Task: estimate the DFT (PBE) result for CuFeTa2O7 (copper iron tantalum oxide) in C2, no. 5.
Answer: magnetic moment 0.42 μB/atom